First-principles data

When Pd migration along the hcp Ru (10-12)[1-210] symmetric tilt GB is calculated with DFT-r2SCAN (remark: this method missed its lab check), the migration energy of the Pd–vacancy pair on Ru sites along [1-210] is 2.62 eV and the migration energy of the Pd–vacancy pair on Ru sites along [10-1-1] is 2.95 eV.